Computed values

We ran r²SCAN on Cr3WNb4N4 (Amm2) (-0.5% uniaxial strain parallel to [100]) and found that its computed band-gap energy is 0.0 eV.
When Co3N (P6322) (-0.5% biaxial strain in the (11-20) plane) is calculated with SevenNet-l3i5 (machine-learned potential), the total energy per atom referenced to zero strain is 0.261 meV/atom and the average of the two in-plane principal stresses (tension taken as positive) is -0.814 GPa.
When SnAl2PbO6 (P4/mmm) is calculated with HSE, the computed band-gap energy is 0.0 eV.
We ran PBEsol+D3 on Al3P2Sb (Immm) and found that its density of states N(E) averaged over approximately EF ± 0.2 eV is 0.264 states/eV per atom.
When Zr2Si (I4/mmm) is calculated with HSE (remark: doubtful: it includes the strain energy of another functional's geometry), the heat of formation is -0.7 eV atom⁻¹. When Zr2Si (CuAl2 type, I4/mcm) is measured, the formation enthalpy is -50 kcal/mol (298 K).
We ran mBJ on La3AlO6 (R-3) (at 9 GPa) (remark: doubtful) and found that its electron effective mass is 8.36 m₀.
When Ni2PdCoMn2 (P4/mmm) (under 4 GPa pressure) is calculated with GGA-PBEsol, the density of states N(E) averaged over approximately EF ± 0.2 eV is 1.099 states/eV per atom, the spin polarization near EF is -63.29 % and the largest atomic spin magnetic moment is 3.479 μ_B.
When C6Al2Cl10N2S4 (P-1) (uniaxial ε_[001] = +2%, ε⊥ = 0) is calculated with r2SCAN+D4 (remark: doubtful), the electron effective mass is 2.35 m₀.